{"formula": "monoclinic hafnium(IV) oxide", "case": "point defect La_{Hf}, charge +2, spin 3/2, about C1 symmetry, nucleus: La with 7 O at 2.34 to 2.42 Å, part of the defect, 4.31 Å from the atom with the most spin", "xc": "hybrid DFT (HSE06)", "remark": "a lower, rearranged state exists", "net spin on the atom (in its Voronoi cell) [electrons]": 0.039, "net s spin on the atom (in its PAW sphere) [electrons]": 0.006, "net p spin on the atom (in its PAW sphere) [electrons]": 0.027, "net d spin on the atom (in its PAW sphere) [electrons]": 0.004, "net f spin on the atom (in its PAW sphere) [electrons]": 0.006}
{"formula": "CNH2(ads) → CNH(ads) + H(ads) on the Co(0001) surface", "xc": "RPBE//rev-vdW-DF2", "activation barrier from the adsorbed reactant [eV]": 1.35}
{"formula": "α-quartz silicon(IV) oxide", "sg": "P3221", "case": "As_{Si}–H_{i} pair, total magnetic moment 1 μB for q = -1 and 0 μB for q = -2, metastable configuration at q = -1", "xc": "DD-r2SCAN", "remark": "one charge is never the lowest (negative U); the pair isn't bound at some charges; one vibration describes it poorly; such barriers missed their lab check, and real ones can be far lower", "classical capture barrier from the configuration-coordinate curves (electron capture at charge -1) [eV]": 0.00, "Marcus capture barrier (electron capture at charge -1) [eV]": 0.00}
{"formula": "amorphous InGaZnO_x (In/Ga/Zn molar ratio 2/1/2)", "case": "O atom (bonded to 1 In, 1 Ga and 1 Zn; 3.72 Å from the defect) at interstitial H (charge +1; as a hydroxyl; nearest metals In at 2.5 Å, Zn at 2.7 Å, In at 2.8 Å, Ga at 2.9 Å and In at 3.1 Å)", "xc": "DFT (r2SCAN)", "remark": "not checked against measurements; a learned potential made the glass; without the cell's charged background, about 0.2 eV higher per unit of positive charge; with the core hole its sign may differ", "initial-state O 1s binding-energy shift (relative to its element's mean in the defect-free film) [eV]": -0.02, "initial-state O 1s binding-energy shift (relative to the same atom without the defect) [eV]": 0.06}
{"formula": "clean platinum (111) surface", "case": "inhibitor layer of aniline (bound by aniline → aniline*), lateral cell area 1.67 nm², 0.6 molecules per square nanometre", "xc": "r2SCAN+rVV10", "mean length of the C-Pt bonds to the surface [Å]": 2.20, "mean Bader charge of a molecule's largest adsorbed fragment [e]": 0.34, "change in the cell's dipole moment from the uninhibited surface (positive if its positive end points outward) [e Å]": 0.99}
{"formula": "4H-carborundum", "case": "point defect F_{i}, 4H polytype, charge +1, atom: C with 1 F at 1.50 Å and 3 Si at 1.86 to 1.88 Å, 1.5 Å from the defect", "xc": "PBEsol ΔSCF on r2SCAN geometries", "remark": "such values missed their lab check", "core-level C 1s binding-energy shift (relative to the same site in the perfect crystal) [eV]": 2.39, "core-level C 1s binding-energy shift (relative to the mean over C's sites in the perfect crystal) [eV]": 2.42}
{"formula": "Ga-Zn-O in the amorphous phase (Ga:Zn at. ratio 2:1)", "case": "O atom (bonded to 2 Ga and 1 Zn; 3.96 Å from the defect) at interstitial H (charge -1; as a hydroxyl; nearest metals Ga at 2.4 Å, Zn at 2.4 Å, Ga at 2.7 Å, Ga at 2.9 Å and Ga at 2.9 Å)", "xc": "LAK on r2SCAN geometries", "remark": "such values missed their lab check; a learned potential made the glass; metals trap two of the electrons, and in HSE06 such forms are almost never as stable as charge +1; includes a lasting rearrangement of the glass", "quadrupole coupling C_Q of ¹⁷O [MHz]": 3.42}
{"formula": "amorphous InGaZnO4 (cooled at 3 K/ps)", "case": "O atom (bonded to 2 Ga and 1 Zn at 1.82 to 1.93 Å), defect-free, quenched sample 2", "xc": "HSE06 on r2SCAN geometries", "remark": "such values missed their lab check; a learned potential made the glass", "quadrupole coupling C_Q of ¹⁷O [MHz]": 5.15}
{"formula": "the gas-phase dissociative ionization e⁻ + GeF2Cl2 → GeF2Cl⁺ + Cl + 2 e⁻", "xc": "r2SCAN-D4//ωB97X-D3(BJ)", "remark": "not checked against measurements", "thermochemical threshold energy at 0 K [eV]": 13.37}
{"formula": "NH2/NH3-terminated AlN(0001), with NH2 on 3/4 and NH3 on 1/4 of the topmost Al atoms", "case": "reaction N-H* + SiMe3(NMe2) → N-SiMe3* + HNMe2 (SiMe3(NMe2) = (dimethylamino)trimethylsilane), supercell area 1.00 nm², p_gas = 10 Pa", "xc": "transition-state theory on r2SCAN+rVV10", "remark": "this method missed its lab check on sticking probabilities; a lower path may exist; the polar slab has an unscreened field", "Arrhenius activation energy of the reaction from the adsorbed state (250 °C) [eV]": 2.72, "log10 of the prefactor of the reaction from the adsorbed state in s⁻¹ (250 °C)": 10.0, "log10 of the rate constant of the reaction from the adsorbed state in s⁻¹ (250 °C)": -16.2, "log10 of the reverse rate constant in s⁻¹ (250 °C)": -8.2, "log10 of the reaction probability per collision (250 °C)": -28.6}
{"formula": "orthorhombic titanium monosilicide (TiSi)", "sg": "Pnma", "case": "(1 0 0) slab, outer planes as cut: Ti/Ti/Si/Si at depths of 0.0/1.0/1.8/2.4 Å, axes: 6.5 × 3.6 × 5.0 Å", "xc": "r2SCAN+rVV10//rev-vdW-DF2", "remark": "not checked against measurements", "surface energy (at mid-range chemical potentials) [J/m2]": 3.68}
{"formula": "clean Ge(001)-(2×1)", "case": "reaction 2 P (top layer) → P2(g) + a dimer vacancy (desorption of a group V dimer) at the two atoms of one dimer (bare P and bare P), slab model with a 2.56 nm² lateral cell", "xc": "RPBE//r2SCAN+rVV10", "remark": "not checked against measurements", "reaction energy (to the separated products) [eV]": 2.71}
{"formula": "an isolated pair of neutral O and Ca atoms", "case": "lowest electronic state found, relative to the separate atoms", "xc": "scalar-relativistic LDA", "remark": "not checked against measurements", "interaction energy (1.4 Å apart) [eV]": -2.802, "interaction energy (1.5 Å apart) [eV]": -4.616}
{"formula": "dissociation of adsorbed SiH3N(CH3)2 into SiH2N(CH3)2* and H* on Si-terminated Mo3Si(110)", "xc": "r2SCAN+rVV10//rev-vdW-DF2", "remark": "the same calculation in rev-vdW-DF2 missed its lab check; the top lies below the separated reactants or products", "activation barrier from the adsorbed reactant [eV]": 0.16, "energy of the transition state relative to the gas-phase reactant [eV]": -2.30}
{"formula": "isolated system of one neutral vanadium atom and one neutral iridium atom", "case": "head-on approach along the lowest potential curve found, at the stated c.m. energy", "xc": "scalar-relativistic ωB97M-V", "remark": "not checked against measurements; lacks spin-orbit coupling, which matters here", "distance of closest approach (at 1 eV) [Å]": 1.611, "distance of closest approach (at 3 eV) [Å]": 1.552, "distance of closest approach (at 10 eV) [Å]": 1.430, "distance of closest approach (at 30 eV) [Å]": 1.270, "distance of closest approach (at 100 eV) [Å]": 1.055}
{"formula": "S on the Ru site at the Σ3 (112)[1-10] symmetric tilt grain boundary of CsCl-type RuAl", "case": "GB solute coverage = 2.29 atoms nm⁻²", "xc": "PBEsol + Landauer transport", "remark": "the same calculation in r2SCAN missed its lab check on pure metals' clean boundaries; may not be converged", "specific resistance added to the clean boundary's [fΩ m²]": 0.553, "specific resistance [fΩ m²]": 1.18, "mean electron reflection probability [%]": 61.6, "Landauer conductance per area [×10¹⁵ S/m²]": 0.5246}
{"formula": "gas-phase dissociation Mo(PhEt)(CO) → Mo(CO) + PhEt", "case": "PhEt: ethylbenzene", "xc": "PBE0-D3(BJ)//ωB97X-D3(BJ)", "remark": "not checked against measurements", "bond dissociation energy at 0 K [eV]": 2.64}
{"formula": "OH* on Al/Ni-terminated NiAl(110)", "xc": "optB88-vdW//rev-vdW-DF2", "remark": "the same calculation in rev-vdW-DF2 missed its lab check", "formation energy (against H2O(g) and H2(g)) [eV]": -0.81}
{"formula": "wurtzite beryllium monoxide", "sg": "P63mc", "case": "point defect S_{O}", "xc": "G₀W₀@r2SCAN + r2SCAN relaxation energies", "remark": "the host's gap may be too narrow; the carriers probably lie mostly on the host's atoms; not converged with the cell's size; not checked against measurements", "transition level above valence band (+1/0) [eV]": 2.19}
{"formula": "bare RuO2(110) surface", "case": "full inhibitor layer of aniline (bound by aniline → C6H6N* + H*), lateral cell area 1.18 nm², 1.7 molecules per square nanometre", "xc": "r2SCAN+rVV10", "remark": "this method missed its lab check on layers' densities and losses; another form of the layer is likelier", "mean reaction energy per molecule [eV]": -2.35, "reaction energy of putting back the most weakly held molecule [eV]": -2.32}
{"formula": "gas-phase dissociative ionization e⁻ + GeMeBr → GeMe⁺ + Br + 2 e⁻", "xc": "PBE0-D3(BJ)//ωB97X-D3(BJ)", "remark": "not checked against measurements", "thermochemical threshold energy at 0 K [eV]": 10.62}
{"formula": "bare Mo(110) versus amorphous Si3N4 with 4.3 NH2 and 4.3 NH per nm²", "case": "initial uptake of MoCl5 after the inhibitor imidazole (100 Pa; a full layer wherever it stays), precursor pressure at the surface 10 Pa", "xc": "transition-state theory on rev-vdW-DF2//r2SCAN+rVV10 (no better than guessing on published processes)", "remark": "this method missed its lab check on sticking probabilities; first steps on ideal surfaces, not a film's selectivity; one patch of a glass that a learned potential made; the limits are for a further step that takes 1 s or no time; the slab has a lower form; this approach missed its lab check on selectivity; uptake on Mo(110) may be too high; uptake on Si3N4 is rough", "lower limit of log10 of the uptake rate on Mo(110) over that on Si3N4 (550 °C)": 0.4, "upper limit of log10 of the uptake rate on Mo(110) over that on Si3N4 (550 °C)": 1.4}
{"formula": "zinc blende indium monoarsenide", "case": "point defect Ca_{In}, 1E20 defects/cc, defect charge -1, free-carrier scattering off", "xc": "r2SCAN + T-matrix and Boltzmann transport", "remark": "this method missed its lab check on dopants that give free carriers; the defect's scattering is probably a little low; the host's gap nearly or wholly closes in this functional", "reduction of the lattice thermal conductivity at 300 K [%]": 53, "added thermal resistivity at 300 K [m K/kW]": 46}
{"formula": "fcc Cu(111)/Cu(111) interface with 7.5 × 10¹⁴ Si atoms/cm² between the two sides", "case": "bottom to top, close-packed rows parallel, leads twinned", "xc": "RPBE", "remark": "the same calculation in r2SCAN missed its lab check; an idealized interface; the parted faces rebuild; a lower structure may exist", "work of separation (at the weakest cut) [J/m²]": 1.80}
{"formula": "gaseous SiOF", "case": "name: fluorooxosilicon", "xc": "CCSD(T)//ωB97X-D3(BJ)", "adiabatic ionization energy [eV]": 10.01}
{"formula": "isolated system of one neutral sodium atom and one neutral chlorine atom", "case": "energy: CM frame, scattering: classical, potential: repulsive part, state: lowest found", "xc": "scalar-relativistic PBE0", "remark": "not checked against measurements", "momentum-transfer cross section (at 100 eV) [Å²]": 2.58, "momentum-transfer cross section (at 300 eV) [Å²]": 1.39, "momentum-transfer cross section (at 1000 eV) [Å²]": 0.646, "momentum-transfer cross section (at 3000 eV) [Å²]": 0.256}
{"formula": "amorphous Ga2O3", "case": "Ga atom (bonded to 5 O; 2.84 Å from the defect) at interstitial H (charge -1; as H on metal; nearest metals Ga at 1.6 Å, Ga at 2.0 Å, Ga at 2.7 Å, Ga at 2.8 Å and Ga at 3.2 Å)", "xc": "HSE06 on r2SCAN geometries", "remark": "such values missed their lab check; a learned potential made the glass; usually not the lowest form at this charge", "quadrupole coupling C_Q of ⁷¹Ga [MHz]": 17.7}
{"formula": "amorphous InGaZnO_x (In/Ga/Zn molar ratio 1/2/1)", "case": "In atom (bonded to 6 O at 2.09 to 2.24 Å), pristine, quenched model 1", "xc": "DFT (r2SCAN)", "remark": "such values missed their lab check, which had only other elements; a learned potential made the glass", "quadrupole coupling C_Q of ¹¹⁵In [MHz]": 64, "field-gradient asymmetry η": 0.74}
{"formula": "F occupying the oxygen site in amorphous 5:1:6 In-Ga-Zn oxide", "case": "O site, original bond lengths Zn–O 1.99 Å, In–O 2.05 Å, Zn–O 2.12 Å, In–O 2.31 Å", "xc": "DD-PBE0", "remark": "a learned potential made the glass; not checked against measurements; one site in one model", "reaction energy of filling the O vacancy (negative if favourable) (from ½F2, charge 0 when empty and +1 when filled, Fermi level at the conduction band minimum) [eV]": -4.12, "reaction energy of filling the O vacancy (negative if favourable) (from ½F2, charge +2 when empty and +1 when filled, Fermi level at the conduction band minimum) [eV]": -5.24}
{"formula": "an isolated pair of neutral Cu and Hf atoms", "case": "lowest electronic state found, relative to the separate atoms", "xc": "scalar-relativistic CCSD(T)", "remark": "not checked against measurements; lacks spin-orbit coupling, which matters here", "interaction energy (1.3 Å apart) [eV]": 32.24, "interaction energy (1.4 Å apart) [eV]": 19.76, "interaction energy (1.5 Å apart) [eV]": 12.08, "interaction energy (1.6 Å apart) [eV]": 7.284, "interaction energy (1.8 Å apart) [eV]": 2.268, "interaction energy (2.2 Å apart) [eV]": -1.208}
{"formula": "gas-phase reaction RuBr2(CO)⁻ → RuBr2⁻ + CO", "xc": "ωB97M-V//ωB97X-D3(BJ)", "remark": "not checked against measurements", "dissociation energy at 0 K [eV]": 1.54}
{"formula": "gas-phase dissociation Ta(NtBu)(NEt2)2 → Ta(NtBu)(NEt2) + NEt2", "xc": "ωB97M-V//ωB97X-D3(BJ)", "remark": "not checked against measurements", "bond dissociation energy at 0 K [eV]": 3.96}